Calculated properties

Q: What does WC give for a neutral vacancy on the C sublattice (VC) (site 3 of 6) in PbSi5C6 (P3m1, #156) (36-atom cell, from the pure elements) (remark: doubtful: it includes the strain energy of another functional's geometry)?
A: The defect formation energy is 2.46 eV.

Task: estimate the LAK result for a neutral P interstitial (P_i) in In3P2As (P-3m1, #164) (24-atom cell, from the pure elements) (remark: doubtful: it includes the strain energy of another functional's geometry).
Answer: defect formation energy 1.66 eV

Task: estimate the LDA result for a neutral W antisite on the Mo site (WMo) (next to 6 S) in W2Mo2S7Se (Pm, #6) (24-atom cell, from the pure elements) (remark: doubtful: it includes the strain energy of another functional's geometry).
Answer: defect formation energy 0.22 eV

Task: estimate the PBEsol result for a neutral vacancy on the O sublattice (VO) (3-fold site) in InAlO3 (P6_3/mmc, #194) (30-atom cell, from the pure elements).
Answer: defect formation energy 6.29 eV

Q: What does PBE give for a neutral Mg interstitial (Mg_i) in La2MgIn9 (P-3m1, #164) (36-atom cell, from the pure elements)?
A: The defect formation energy is 0.39 eV.

Q: What does PBEsol give for a neutral As vacancy in Al5P3As2 (I-4m2) (50-atom cell, from the pure elements)?
A: The defect formation energy is 3.62 eV.

Task: estimate the r2SCAN result for a neutral vacancy on the Si sublattice (VSi) (site 3 of 4) in ordered Ge0.375Si0.625 (Amm2, #38) (under +1% of biaxial strain in the (100) plane ({110} on the underlying cubic axes), 32-atom cell, Ge-rich) (remark: doubtful: it includes the strain energy of another functional's geometry).
Answer: defect formation energy 3.45 eV

Q: What does PET-OMat-S+D3(BJ) (machine-learned potential) give for a neutral vacancy on the Sb sublattice (VSb) (next to 2 S and 4 Te) in Sb6STe8 (P-1, #2) (30-atom cell, from the pure elements)?
A: The defect formation energy is 1.22 eV.

Q: What does r²SCAN+D3(BJ) give for a neutral vacancy on the Bi sublattice (VBi) (site 2 of 3) in alpha-Bi2SeO5 (32-atom cell, from the pure elements)?
A: The defect formation energy is 6.56 eV.

Q: What does PBEsol give for a neutral vacancy on the O sublattice (VO) (site 2 of 2) in BaSnO3 (Cmmm, #65) (under -1.2% of biaxial strain in the (110) plane, 30-atom cell, from the pure elements) (remark: doubtful: it includes the strain energy of another functional's geometry)?
A: The defect formation energy is 3.85 eV.

Task: estimate the PBEsol result for the neutral O interstitial (O_i) in TaTi3Si4 (Pmmm, #47) (32-atom cell, from the pure elements) (remark: doubtful: it includes the strain energy of another functional's geometry).
Answer: defect formation energy -1.49 eV

Q: What does PBEsol give for a neutral vacancy on the S sublattice (VS) in galena (PbS) (Fm-3m, #225) (32-atom cell, S-rich)?
A: The defect formation energy is 2.06 eV.

Task: estimate the PBEsol result for a neutral vacancy on the Cd sublattice (VCd) (site 1 of 4) in Cd2ZnS2Se (P3m1, #156) (36-atom cell, from the pure elements).
Answer: defect formation energy 3.66 eV

Q: What does PBEsol give for a neutral vacancy on the In sublattice (VIn) in beta-tin-type InSb (32-atom cell, Sb-rich)?
A: The defect formation energy is 0.64 eV.

Q: What does PBEsol give for a neutral vacancy on the Sn sublattice (VSn) (site 1 of 2) in MgZnSn2O6 (R3, #146) (40-atom cell, from the pure elements)?
A: The defect formation energy is 10.23 eV.

Task: estimate the r2SCAN result for a neutral Hf-on-Ti antisite (site 1 of 2) in HfTi3Si8 (C222) (24-atom cell, from the pure elements) (remark: doubtful: it includes the strain energy of another functional's geometry).
Answer: defect formation energy 0.53 eV

Task: estimate the PBEsol result for a neutral vacancy on the Ta sublattice (VTa) (6-fold site) in epsilon-TaN (P-62m, #189) (36-atom cell, Ta-rich).
Answer: defect formation energy 4.04 eV

Q: What does PBEsol give for a neutral B interstitial in LaBN2 (P-1) (24-atom cell, from the pure elements)?
A: The defect formation energy is 3.47 eV.

Task: estimate the r2SCAN result for a neutral Ta interstitial (Ta_i) in Ta2W2CN (P2/m, #10) (24-atom cell, from the pure elements) (remark: doubtful: it includes the strain energy of another functional's geometry).
Answer: defect formation energy 10.04 eV

Q: What does PET-OMat-S (machine-learned potential) give for a neutral Sb antisite on the P site (SbP) in Na4Mg4Sb3P (Cm, #8) (48-atom cell, from the pure elements)?
A: The defect formation energy is 0.08 eV.

Q: What does SevenNet-l3i5 (machine-learned potential) give for a neutral N antisite on the C site (NC) in HfMoCN (P3m1, #156) (36-atom cell, from the pure elements)?
A: The defect formation energy is -1.68 eV.

Task: estimate the SevenNet-0 (machine-learned potential) result for a neutral N interstitial (N_i) in alpha-Ge3N4 (28-atom cell, N-rich).
Answer: defect formation energy 3.19 eV

Q: What does PET-OMat-S+D3(BJ) (machine-learned potential) give for a neutral Mg vacancy (site 2 of 2) in Mg2CdZnO4 (Cm) (32-atom cell, from the pure elements)?
A: The defect formation energy is 8.11 eV.

Task: estimate the r2SCAN result for a neutral vacancy on the Si sublattice (VSi) in ordered Sn0.25Ge0.625Si0.125 (R3m, #160) (32-atom cell, from the pure elements).
Answer: defect formation energy 1.76 eV

Task: estimate the r2SCAN result for a neutral vacancy on the Na sublattice (VNa) in NaTh3 (Pm-3m, #221) (32-atom cell, Na-rich) (remark: doubtful).
Answer: defect formation energy 0.87 eV

Task: estimate the MACE-MPA-0+D3(BJ) (machine-learned potential) result for a neutral Ba vacancy (site 2 of 2) in Ba3HfTi2O9 (Pmm2) (30-atom cell, from the pure elements).
Answer: defect formation energy 9.02 eV

Q: What does PET-OMat-S (machine-learned potential) give for a neutral vacancy on the Ti sublattice (v_Ti) in Be4TiV (F-43m, #216) (24-atom cell, from the pure elements)?
A: The defect formation energy is 3.31 eV.

Q: What does PBEsol give for a neutral Te antisite on the S site (TeS) (site 1 of 2) in ordered CdS0.5Te0.5 (R3m, #160) (32-atom cell, from the pure elements)?
A: The defect formation energy is 0.45 eV.

Task: estimate the vdW-DF-cx result for a neutral vacancy on the O sublattice (VO) (next to 3 Al and 1 Ga) in CuGaAl4O8 (F-43m, #216) (28-atom cell, from the pure elements) (remark: doubtful: it includes the strain energy of another functional's geometry).
Answer: defect formation energy 5.62 eV

Q: What does vdW-DF give for the neutral H interstitial (H_i) in Li4Sr (P6_3/mmc, #194) (30-atom cell, Li-rich) (remark: doubtful: it includes the strain energy of another functional's geometry)?
A: The defect formation energy is -0.81 eV.

Q: What does PET-OMat-S (machine-learned potential) give for a neutral Al antisite on the Sb site (AlSb) in ordered Al0.75In0.25Sb (P-43m, #215) (32-atom cell, from the pure elements)?
A: The defect formation energy is 1.97 eV.

Task: estimate the r2SCAN result for a neutral C vacancy (site 2 of 3) in Zr4WC5 (R-3m) (30-atom cell, from the pure elements).
Answer: defect formation energy 1.36 eV